DFT results

Crystal; Space group; Case; Method; Remark; Mean outward relaxation of the nearest neighbours around the defect [angstrom]; Largest atomic shift in the host crystal [angstrom]
FeNi3B2; C2; neutral B vacancy (next to 2 B, 4 Fe and 4 Ni), 36-atom cell; DFT (PBEsol); -; -0.016; 0.055
ZrV4Ru5; P4/mmm; neutral Zr-on-Ru antisite (14-fold site), 40-atom cell; DFT (r2SCAN); -; 0.026; 0.087
Sc5Ag4In; P4/mmm; V_Ag^{0} defect (site 2 of 2), simulation box of 40 atoms; DFT (r2SCAN); -; -0.083; 0.146
Ga4Al4N5As3; Cm; neutral Ga-on-As antisite (next to 4 Ga), 32-atom cell; DFT (PBEsol); -; -0.195; 0.789
Cd6S2SeTe3; Cm; neutral Se-on-S antisite (site 2 of 2), 36-atom cell; DFT (PBEsol); -; 0.088; 0.097
V2CrGaO6; R3; v_V^{0} defect (site 2 of 2), simulation box of 40 atoms; DFT (r2SCAN); -; 0.182; 0.205
Y2Ir4RhB4; Fmmm; neutral Ir vacancy (site 2 of 2), 33-atom cell; DFT (r2SCAN); -; -0.107; 0.204
InSb2O4Br; P4/mmm; V_In^{0} defect, simulation box of 32 atoms; DFT (r2SCAN); -; 0.146; 0.146
Ga5Al2As6Sb; Cm; Sb_As^{0} defect (site 6 of 6), simulation box of 42 atoms; hybrid DFT (HSE06); -; 0.127; 0.130
MgLa2Cu3Zn4; P-4m2; V_Cu^{0} defect (8-fold site), simulation box of 30 atoms; DFT (r2SCAN); doubtful: the cells may differ in a second way, such as a distortion that only some of them made, so their differences needn't come from the stated change; 0.144; 0.249
Hf4ZnC2Sb; P-6m2; V_Hf^{0} defect (site 2 of 2), simulation box of 32 atoms; DFT (r2SCAN); -; 0.113; 0.336
TaPtTe5; P21/m; neutral Te vacancy (2-fold site), 28-atom cell; r²SCAN+D3(BJ); -; 0.178; 0.190
Hf5Ga6; Cmmm; V_Hf^{0} defect (site 1 of 3), simulation box of 44 atoms; DFT (r2SCAN); -; -0.036; 0.085
BaSrPdAl; R3m; Al_Pd^{0} defect, simulation box of 28 atoms; DFT (r2SCAN); -; 0.058; 0.058
HfTiSi2O8; P3; V_O^{0} defect (site 4 of 4), simulation box of 36 atoms; DFT (r2SCAN); -; -0.283; 0.390
LaTa2Ir2; I4/mmm; La_Ta^{0} defect, simulation box of 25 atoms; DFT (r2SCAN); -; 0.179; 0.185
Cu4GaP10; R3m; V_Cu^{0} defect (6-fold site), simulation box of 30 atoms; DFT (r2SCAN); -; 0.071; 0.204
CaMoSiO5; C2/c; V_Ca^{0} defect, simulation box of 32 atoms; DFT (PBEsol); -; 0.125; 0.219
CaPdIn; P31m; V_Pd^{0} defect (next to 3 Ca and 6 In), simulation box of 27 atoms; DFT (r2SCAN); -; -0.039; 0.182
W2Ru3Co3; P-6m2; neutral W vacancy (site 1 of 2), 24-atom cell; DFT (r2SCAN); -; -0.038; 0.065
HfTa4VC4; R-3m; neutral vanadium-on-Hf antisite defect, simulation box of 40 atoms; DFT (r2SCAN); -; -0.058; 0.060
W2S2SeTe; P3m1; V_S^{0} defect (site 3 of 4), simulation box of 36 atoms; r²SCAN+rVV10; -; -0.002; 0.079
Rh2CuAl8; C2/m; neutral Cu-on-Rh antisite, 33-atom cell; DFT (r2SCAN); -; 0.020; 0.094
Ti5Al2N3; R-3m; V_Ti^{0} defect (site 1 of 3), simulation box of 40 atoms; DFT (r2SCAN); -; 0.073; 0.102